According to PBE, Rh1 Ru5 (P-3m1) (+1.2% isotropic strain within the (0001) plane) has a strain component in the direction normal to (0001) of -0.685 %. At the PBE level, Hf2SnGeO8 (Cmmm) (+0.5% biaxial strain in the (001) plane) shows a hole effective mass mh* harmonically averaged over directions of 1.769 mₑ.